Crystal	Case	Method	Remark	Adsorption energy E_ads (negative = exothermic) [eV]
MoCl5 adsorbed on bare bixbyite Y2O3(111)	coverage 0.52 per nm², intact	r2SCAN+rVV10	not checked against measurements; at best metastable, as a reacted form is lower in r2SCAN+rVV10	-4.29